Ti3Ni2Au3 [P-62m] | r²SCAN+rVV10 | average DOS within approximately ±0.4 eV of the Fermi level 0.779 states/eV per atom
beta′-Mg₉Si₅, lithium substitutional on silicon (site 2 of 3), 1 in 10 | HISS | average DOS within approximately ±0.4 eV of the Fermi level 0.175 states/eV per atom
Ni₃Pd₃GeSi₅ [P4mm, #99], neutral oxygen interstitial defect, 48-atom cell | optPBE-vdW | average DOS within approximately ±0.4 eV of the Fermi level 0.313 states/eV per atom
AlCu₂PtSc₄ [R3̄m, #166], silver substitutional on copper, 1 in 8 | optB86b-vdW | average DOS within approximately ±0.4 eV of the Fermi level 0.698 states/eV per atom
Ti₂Se₃ [P3̄1c, #163], neutral vacancy on the titanium sublattice (site 1 of 3), 40-atom cell | OFR2 | average DOS within approximately ±0.4 eV of the Fermi level 0.593 states/eV per atom
NiPd₂Te₆ [P3̄1m, #162] | AM05 | average DOS within approximately ±0.4 eV of the Fermi level 0.492 states/eV per atom
ScHf3Ir12 [P4/mmm], neutral Ir vacancy (site 3 of 5), 32-atom cell | r²SCAN+SOC | average DOS within approximately ±0.4 eV of the Fermi level 0.801 states/eV per atom
TaSi₇C₈ [Cm, #8], neutral tantalum antisite on the silicon site (site 7 of 7), 32-atom cell | MS0 | average DOS within approximately ±0.4 eV of the Fermi level 0.222 states/eV per atom